Simulation summary

Calculations on RuCo5TiTa (No. 25) with SevenNet-0 (machine-learned potential) (remark: doubtful: the cell and its end members may not have kept one structure) yield an energy of mixing from TaTiCo6 and TaTiRu6 in the Pmm2 structure of 1.548 meV/atom.